Computed values

## polar orthorhombic (Pca21) HfO2 with N on 6.25% of the anion sites and compensating vacancies on 3.12% of the O sites, stress-free, Hf32O58N4 cell, uniform polarization reversal with oxygen crossing the cation planes, through Pbcm
DFT-LDA results
remark: the same calculation in r2SCAN+rVV10 missed its lab check; real films switch at far lower fields
forward intrinsic coercive field (maximum-slope estimate from the switching path): 24.0 MV/cm
intrinsic coercive field from the maximum slope of the switching path, backward: 20.9 MV/cm

## In-Zn-O in the amorphous phase (In:Zn at. ratio 2:1), In atom (neighbours O at 2.07, 2.10 and 2.14 Å; nearest metal Zn at 2.90 Å; 1.77 Å from the defect) with the most spin in its sphere at an O vacancy (charge +1; the missing O was bonded to 2 In and 2 Zn; nearest metals In at 1.8 Å, Zn at 2.3 Å, Zn at 2.6 Å, In at 2.6 Å and Zn at 3.3 Å)
r2SCAN meta-GGA results
remark: a learned potential made the glass; it may ionize in a larger cell; this form is never the stable one in HSE06
s-orbital spin population in the atom's PAW sphere: 0.130 electrons
atomic p spin population (PAW sphere): 0.078 electrons
n<sub>d</sub>↑ − n<sub>d</sub>↓ in the atom's PAW sphere: 0.004 electrons